Simulation summary

r²SCAN run on orthorhombic SrZnOTe (Cmc2_1, #36), (100) slab, 4.2 Å film finished: ionization potential (IP) = 5.28 eV
PBEsol run on CaB2C2 (I4/mcm), (100) surface, 10.7 Å film finished: ionization potential (IP) = 5.25 eV